Si-doped monoclinic Hf0.5Zr0.5O2 (P21/c) with 6.25% of cation sites substituted, clamped to the polar phase's (001) plane at -2% biaxial strain, in its own lowest orientation, one quasi-random Hf15Zr15Si2O64 cell / r²SCAN+rVV10 (remark: not checked against measurements; the monoclinic phase is strongly distorted) / energy relative to the polar Pca21 film: -35.1 meV per formula unit
the gas-phase dissociation InMe3(C2H4) → InMe2(C2H4) + CH3 / r²SCAN-D4//ωB97X-D3(BJ) (remark: not checked against measurements) / bond dissociation energy at 0 K: 2.33 eV